With r2SCAN, we obtain for YRhP (I41md) a shear modulus of 45.8 GPa, a Young's modulus of 124 GPa, a Poisson ratio of 0.35, a density of 6.68 g/cm³, a hydrostatic bulk modulus of 140 GPa and a universal anisotropy index of 0.12.
Calculations on Mg8Ga2Sn (C2/m) with r2SCAN yield a bulk modulus of 45 GPa.
With r2SCAN, we obtain for Ru3Ge7 (Im-3m) a computed band gap of 0.00 eV.
With r²SCAN+U, we obtain for Li2NiAlO4 (P2/m) a mean Bader basin volume (Li) of 2.9 Å³, a mean Bader basin volume (Ni) of 7.4 Å³, a mean Bader basin volume (Al) of 3.1 Å³ and a mean Bader basin volume (O) of 12.3 Å³.
Calculations on Hf5Ga3B (P63/mcm) with r2SCAN yield a resistivity times mean free path along worst axis of 50.3 ×10⁻¹⁶ Ω m².
With r²SCAN+rVV10 shifted to the HSE06 gap, we obtain for RbNaLiAs (R3m) a computed onset above band gap of 0.07 eV, an onset of direct absorption at 10 per μm of 2.04 eV, a direct absorption at 589 nm of 11 per μm and an efficiency of an ideal solar cell 0.5 μm thick by direct absorption of 12.8 %.
Calculations on V2MoRh (Cmcm) with r2SCAN yield an absorption of a small sphere in water (400 to 700 nm) of 8.2 μm²/μm³ and an absorption of a small sphere in water (700 to 1350 nm) of 2.7 μm²/μm³.
Calculations on LiPbPuO5 (C2/c) with r²SCAN+U yield a field gradient Vzz (Li) of -0.089 ×10²¹ V/m², a field gradient's asymmetry (Li) of 0.65, a quadrupole coupling size (Li) of 0.086 MHz, a highest NQR line (Li) of 0.046 MHz, a field gradient Vzz (Pb) of 31.5 ×10²¹ V/m² and a field gradient's asymmetry (Pb) of 0.66.
With r2SCAN, we obtain for NiMn2Te4 (Fd-3m) a magnetisation of 0.42 T and a spin polarisation at Fermi level of 77 %.
Calculations on TlAcS2 (R-3m) with r²SCAN+rVV10 yield a computed least direct gap with spin-orbit coupling of 2.38 eV.
Calculations on BaMn2C2 (I4/mmm) with r2SCAN yield an elastic constant (C11) of 220 GPa, an elastic constant (C12) of 13.3 GPa, an elastic constant (C13) of 44.4 GPa, an elastic constant (C33) of 149 GPa, an elastic constant (C44) of 23.6 GPa and an elastic constant (C66) of 82.2 GPa.
Calculations on FeBe12 (I4/mmm) with r2SCAN yield a plasma frequency of 2.42 eV, a rms Fermi velocity of 3.06 ×10⁵ m/s, a resistivity times mean free path of 28.3 ×10⁻¹⁶ Ω m², a lowest plasma frequency of 2.17 eV, a highest plasma frequency of 2.87 eV and a resistivity times mean free path along best axis of 21.0 ×10⁻¹⁶ Ω m².